First-principles data

ordered Ta0.5Nb0.5N (Cm, no. 8)
functional: DFT-PBE
formation energy: -0.95 eV/atom

CaInNH2 (P-6m2, no. 187), at 3 gigapascals
functional: rev-vdW-DF2
volume: 17.4 Å³/atom

FeTeS (P21/c, no. 14), ε = +2% along [010], all other strain components zero
functional: DFT-PBE
remark: doubtful
density of states within about 0.4 eV of the Fermi level: 0.577 states/eV per atom

Co2NiGaN (P4/mmm, no. 123)
functional: BLYP
magnetic moment: 0.36 μB/atom

LiScAlNbO6 (Pm, no. 6)
functional: DFT-r2SCAN
theoretical band gap: 4.22 eV

BaPbSn2O6 (P4/mmm, no. 123)
functional: MACE-MPA-0 (machine-learned potential)
shear modulus (Hill average): 79.01 GPa
Young's modulus (Hill average): 198.8 GPa
elastic constant C11: 241.8 GPa
elastic constant C12: 85.85 GPa
elastic constant C13: 82.47 GPa
elastic constant C33: 248.3 GPa

Al6P4SbAs (Pm)
functional: LAK
remark: doubtful: it includes the strain energy of another functional's geometry
formation energy: -0.59 eV/atom

ordered TiTa0.5Nb0.5SiGe (Pmm2, no. 25), (010) in-plane biaxial strain of -1%
functional: DFT-PBE
longest distance from Ti to its first shell of neighbours: 3.068 Å
strain normal to the (010) plane: 0.718 %

NbW2MoSe8 (Pmm2, no. 25), +1.5% strain applied along the [001] axis
functional: GFN1-xTB (tight binding)
density of states within about 0.4 eV of the Fermi level: 0.300 states/eV per atom
energy relative to the unstrained cell: 1.811 meV/atom
uniaxial stress, positive in tension: 1.993 GPa

h-WO3 (P6/mmm, no. 191), at 8 gigapascals
functional: DFT-HSE06
theoretical smallest direct gap: 2.564 eV
measured: WO3 (P21/c) at ambient pressure: smallest direct gap = 3.5 eV (direct optical gap, photoelectrochemical)

Mg6S3Te2Se (P31m), +1% biaxial strain in the (0001) plane, other dimensions held
functional: DFT-PBE
energy relative to the unstrained cell: 1.698 meV/atom
mean in-plane stress, positive in tension: 0.981 GPa

TaNbS2Te2 (P-6m2), -1.5% biaxial strain in the (0001) plane
functional: PBE+D3(BJ)
volume: 20.7 Å³/atom